DFT results

[r²SCAN] Al4Co6MoTi in I4/mmm: density = 7.131 g/cm^3, mean nearest-neighbour (NN) spacing = 2.460 Å, length of lattice vector a = 3.892 Å, lattice parameter c = 18.61 Å, Mo–neighbour distance averaged over the 12 closest atoms = 2.654 Å, Ti–neighbour distance averaged over the 12 closest atoms = 2.654 Å
[r²SCAN] Au6Mg4CaBa in I4/mmm: volume = 21 Å³ per atom
[HISS] Ca2Ag in I4/mmm, (100) surface, 7.3 Å film: work function = 3.0 eV
[rSCAN] beta-MoMgO4 in C2/m: median optical transition energy = 7.796 eV
[PBEsol] Ir3Mo in P6_3/mmc, Mo-site Mn (Mn_Mo), 1 in 6: near-Fermi-level density of states (DOS, window half-width ≈ 0.4 eV) = 0.619 states/eV per atom, spin polarization near EF = 16.39 %, net spin magnetisation per cell = 3.578 Bohr magnetons, maximum local spin moment = 3.160 Bohr magnetons
[PET-OMAD-S (machine-learned potential)] BaSrGe3 in Cmcm: formation energy per atom = -0.6 eV/atom
[r²SCAN] Pd3Ge4 in R-3m: volume = 17 Å³ per atom
[HSE06] In4ClI3 in Cmmm, In-site Zn (Zn_In) (next to 1 Cl and 5 I), 1 in 16: net spin magnetisation per cell = 1 Bohr magnetons, maximum local spin moment = 0.415 Bohr magnetons
[B1WC] Zn2CdS3 in R3m, Zn-site Ga (Ga_Zn) (site 1 of 2), 1 in 8 (remark: doubtful): net spin magnetisation per cell = 0.250 Bohr magnetons, maximum local spin moment = 0.070 Bohr magnetons
[rev-vdW-DF2] Mo2WSe4Te2 in Cm, two-dimensional crystal, 2 layers (remark: doubtful): CBM depth below vacuum = 4.6 eV
[WC] Ba2Ag3In6 in P-62m (remark: doubtful: it includes the strain energy of another functional's geometry): formation energy per atom = -0.3 eV/atom
[r2SCAN+SOC] Ti5TaSb2 in P-4m2, neutral Ti-on-Sb antisite, 32-atom cell, from the pure elements (remark: doubtful: it includes the strain energy of another functional's geometry): ΔEf = 1.4 eV